Calculated properties

compound & space group & system & method & result \\
\hline
Rb$_{2}$Cd(SeO$_{3}$)$_{2}$ & R$\bar{3}$m & temp. 300 K & r2SCAN meta-GGA & lattice thermal conductivity (κ$_{l}$) along [100] 1.6 W/m-K; κ$_{lat}$ (b axis) 1.6 W/m-K; lattice thermal conductivity along the c axis 0.97 W/m-K \\
RbK3Au2As2 & Pm & at 300 K & r²SCAN+rVV10 & lattice thermal conductivity (κ$_{l}$) along [100] 0.98 W/m-K; κ$_{lat}$ (b axis) 0.82 W/m-K; lattice thermal conductivity along the c axis 1.0 W/m-K \\
Ca2YBiO6 & R3 & at 600 K & r2SCAN meta-GGA & lattice thermal conductivity (κ$_{l}$) along [100] 3.9 W/m-K; κ$_{lat}$ (b axis) 3.9 W/m-K; lattice thermal conductivity along the c axis 3.5 W/m-K \\
Mg$_{3}$IrO$_{6}$ & R$\bar{3}$ & temp. 300 K & r2SCAN meta-GGA & lattice thermal conductivity 5.4 W/m-K; isotopically pure κ$_{ph}$ 5.5 W/m-K; lattice thermal conductivity at a crystallite size of 100 nm 3.8 W/m-K; lattice thermal diffusivity 1.9 mm²/s; isochoric volumetric heat capacity 2.87 MJ/(m³ K); heat-capacity-weighted mean anharmonic linewidth relative to frequency (%) 2.5 \\